Crystal  Symmetry  System  Functional  Remark  Result
the gas-phase reaction Si3H8 → SiH3SiH + SiH4  -  -  RPBE//PBE0-D3(BJ)  -  Δ$_{r}$H(298 K) 213.5 kJ mol⁻¹
2H-WSe$_{2}$  P6$_{3}$/mmc  Se vacancy neighboring Cl substituting for Se, 2H polytype, at the measured lattice, charge +1, atom: W with 1 Cl at 2.43 Å and 4 Se at 2.52 to 2.53 Å, 2.4 Å from the defect  PBEsol ΔSCF on r2SCAN geometries  such values missed their lab check, which had only other elements  W 4f XPS chemical shift relative to the defect-free host 0.62 eV
the reaction Ti(CH3)(NH2)Cl3* → Ti(CH3)(NH)Cl3* + H* on N/Ti-terminated TiN(100)  -  -  rev-vdW-DF2  this method missed its lab check  activation energy (E$_{a}$) relative to the adsorbed reactant state 1.35 eV
reactant complex of the gas-phase reaction MoO2Br2 + B(OH)(OSiH3)2 → MoO2(OB(OSiH3)2)Br + HBr  -  singlet; second reactant: a molecular model of boron's hydroxyl; surface modeled: silica  ωB97X-D3(BJ)  -  entropy with respect to the infinitely separated reactants (298 K, 1 bar) -171.4 J/(mol K); Hirshfeld charge of the first reactant fragment -0.05 e
wz-AlN:Zn,Ti with 8.33% Zn and 8.33% Ti as percentages of all cation sites  -  zero pressure, one Al$_{40}$Zn$_{4}$Ti$_{4}$N$_{48}$ SQS  r2SCAN+rVV10  -  density ρ 3.587 g/cm^3; effective polar-mode frequency perpendicular to the c-axis 644 cm⁻¹; effective polar phonon frequency along c 555 cm⁻¹
H-terminated Si$_{0.5}$Ge$_{0.5}$(100)-(2×1) with one H per dimer atom  -  etch step (*Si)SiF3 + HF(g) → *SiH + SiF4(g) (HF breaking the last Si-Si back bond; once the site has reacted with 2 HF), Si site with initial bond lengths Si–F 1.58, 1.59, 1.59 Å and Si–Si 2.33 Å, 2.33 Å bond cleaved, 1.22 nm² cell  HSE06-D3(BJ)//r2SCAN+rVV10  r2SCAN+rVV10 missed its lab check on barriers; may include the relief of strain in an etched pit; one random arrangement of the alloy  ΔE‡_rev (adsorbed products → TS) 2.91 eV
substitutional As at the Co site 4.3 Å below the Co/Si-terminated CoSi(100) surface  -  -  rev-vdW-DF2  this method missed its lab check on pure metals; the clean slab may be magnetic  reaction energy for substituting As for Co, consuming AsH$_{3}$(g) and releasing 3/2 H$_{2}$(g) and ferromagnetic Co(s) 3.60 eV
cation-deficient rocksalt Zn$_{0.67}$Mg$_{0.33}$O with 12.5% Ga and 6.25% compensating vacancies on the cation sublattice  -  zero pressure, one Zn$_{23}$Mg$_{16}$Ga$_{6}$O$_{48}$ SQS  r2SCAN+rVV10  -  effective coordination number (ECN) of O 5.4; average first-shell bond length of O 2.083 Å
a-In–Ga–Zn–O with cation ratio In:Ga:Zn = 10:1:1  -  In atom (bonded to 5 O; 2.57 Å from the defect) at interstitial H (charge -1; as a hydroxyl; nearest metals Zn at 2.3 Å, Ga at 2.4 Å, In at 2.6 Å, In at 2.6 Å and In at 2.9 Å)  LAK on r2SCAN geometries  such values missed their lab check, which had only other elements; a learned potential made the glass; it may ionize in a larger cell; metals trap two of the electrons, and in HSE06 such forms are almost never as stable as charge +1; includes a lasting rearrangement of the glass  ¹¹⁵In NQCC (C_Q) 274 MHz
monoclinic HfO$_{2}$  -  H in an interstitial position neighboring F substituting for O, charge state 0, at the O site coordinated by 3 Hf at 2.04–2.14 Å  DFT-r2SCAN  -  Bader charge on a single O atom at 3.6 Å from the defect centre -1.35 e; Bader charge on a single O atom at 4.1 Å from the defect centre -1.35 e; Bader charge on a single O atom at 4.4 Å from the defect centre -1.34 e; Bader charge on a single O atom at 4.5 Å from the defect centre -1.34 e; Bader charge on a single Hf atom at 4.7 Å from the defect centre 2.65 e
cymene adsorbed on Ru(10-15)  -  cymene: p-cymene  optB88-vdW//rev-vdW-DF2  the same calculation in rev-vdW-DF2 missed its lab check  ΔE$_{ads}$ (negative for stable adsorption) -2.76 eV; formation energy relative to CH$_{4}$(g) and H$_{2}$(g) 5.78 eV
gas-phase DEA pathway of Bi(SH)$_{2}$ with Bi(SH)⁻ as the ionic fragment and SH as the neutral fragment  -  -  CCSD(T)//ωB97X-D3(BJ)  not checked against measurements  thermodynamic threshold (T = 0 K) 0.48 eV
a single Rh adatom on Rh(111) with Au in a quarter of its top layer  -  -  DFT-PBEsol  the same calculation in r2SCAN+rVV10 missed its lab check on metal adatoms; functionals disagree on its spin; the added element's arrangement is assumed  adatom binding energy relative to the free atom (negative = bound) -4.949 eV
the gas-phase ion-pair formation e⁻ + CrO2(NH2)2 → CrO2(NH2)⁻ + NH2⁺ + e⁻  -  -  r2SCAN-D4//ωB97X-D3(BJ)  not checked against measurements; the double hybrid and the other functionals disagree; a structure keeps a stray imaginary mode  thermodynamic threshold (T = 0 K) 12.16 eV
non-crystalline SiC hydrogenated to 42 at.% H (cell formula Si$_{40}$C$_{44}$H$_{60}$)  -  reaction Si-Si + H2 → Si-H + H-Si of one molecule with one Si-Si bond, at one 2.49 Å bond picked for a low product, with the attacked Si bonded to 3 C and 1 Si, and the leaving Si to 1 H, 2 C and 1 Si at angles of 96°, 107° and 119° to the bond  transition-state theory on r2SCAN+rVV10  not checked against measurements; the glass is a bond-switching model; other bonds change too; may be several orders of magnitude too high; no tunnelling or back reaction  decadic logarithm of the rate coefficient in s⁻¹ for a molecule in the site neighbouring the bond at 25 °C 0.2; log10 per-bond rate (s⁻¹, equilibrated with 1 bar of gas, 25 °C) -27.4
the gas-phase reaction Al(CH3CH(CH2)CH3)3 → AlH(CH3CH(CH2)CH3)2 + CH3C(CH2)CH3  -  -  PBE0-D3(BJ)  the same calculation in ωB97M-V missed its lab check on main-group barriers; the saddle lies below the separated products  activation enthalpy at 298 K (one step) 99.1 kJ mol⁻¹; single-step activation entropy at 298 K and 1 bar 1 J/(mol K)
AlN with 33.3% cation-site Dy doping in the layered-hexagonal (h-BN-type) phase, layers held planar  -  zero pressure, one Al$_{32}$Dy$_{16}$N$_{48}$ SQS  r2SCAN+rVV10  -  effective coordination number (ECN) of Al 4.0; average first-shell bond length of Al 1.958 Å; effective coordination number (ECN) of Dy 4.7; average first-shell bond length of Dy 2.256 Å; effective coordination number (ECN) of N 3.7; average first-shell bond length of N 2.013 Å
the aqueous cleavage of the Si-C bond of Si(OH)3-CH2NH2 (a cluster model of a low-k film, as made or after a plasma) by acid hydrolysis with H3O⁺  -  3 further explicit waters, etchant at 1 mol/L, associative path  DLPNO-CCSD(T)/CBS//B3LYP-D4 plus ωB97M-V/SMD solvation  this method missed its lab check  ΔG of the reactant complex vs. separated reactants (25 °C) -43.4 kJ mol⁻¹; activation free energy from the separated reactants to the first transition state (Si–O bond formation) at 25 °C -3.4 kJ mol⁻¹; ΔG(INT) vs. separated reactants (adduct, 25 °C) -3.4 kJ mol⁻¹; Gibbs free energy change from the separate reactants to transition state 2 (Si–C bond rupture with 2 H transfers) at 25 °C 122.4 kJ mol⁻¹; ΔG(separated reactants → product complex) at 25 °C -155.6 kJ mol⁻¹
[RuF(OH)(H$_{2}$O)$_{4}$]²⁺(aq) ⇌ [RuF(OH)$_{2}$(H$_{2}$O)$_{3}$]⁺(aq) + H⁺(aq)  -  -  PBE0-D3(BJ)/SMD//B3LYP-D4 with 12 explicit outer waters  the same calculation in ωB97M-V/SMD missed its lab check; the method's mean absolute error on like measurements is 2.2 log units  pKa (25 °C) -2.2
elementary step CH$_{3}$CC* → CH$_{2}$CC* + H* on Si-terminated MoSi$_{2}$(10-11) (hexagonal phase)  -  -  harmonic transition-state theory on r2SCAN+rVV10//rev-vdW-DF2  the same calculation in rev-vdW-DF2 missed its lab check on barriers  log10 of the forward rate constant in s⁻¹ at 200 °C -1.0; log10 of the forward rate constant in s⁻¹ at 300 °C 1.5; log10 of the forward rate constant in s⁻¹ at 400 °C 3.2; log10 of the reverse rate constant in s⁻¹ at 300 °C, per site at unit coverages 6.3
N$_{2}$O on the bare iridium (111) surface  -  coverage 0.98 per nm², reacted: split into N2 (on Ir) and O (on Ir), 1 N-O bond opened  vdW-DF2  the same calculation in r2SCAN+rVV10 missed its lab check; other products may be lower  reactive adsorption energy from the gas (negative if exothermic) -2.74 eV
a-In–Ga–Zn–O with cation ratio In:Ga:Zn = 1:3:6  -  O atom (bonded to 1 Ga and 4 Zn at 1.84 to 2.49 Å), pristine structure from quench run 2  HSE06 on r2SCAN geometries  such values missed their lab check; a learned potential made the glass; the sign means little, as η is near 1  nuclear quadrupole coupling constant C_Q of ¹⁷O 2.80 MHz
BF$_{3}$ on the (101) face of low-cristobalite SiO$_{2}$ bearing 4.9 single silanol groups per nm²  -  molecular adsorbate, areal density 0.61 nm⁻²  r2SCAN+rVV10  this method missed its lab check  binding energy to the surface (negative if bound) -0.71 eV
the gas-phase dissociative electron attachment e⁻ + TiH2 → TiH + H⁻  -  -  PBE0-D3(BJ)//ωB97X-D3(BJ)  not checked against measurements  thermodynamic threshold (T = 0 K) 1.96 eV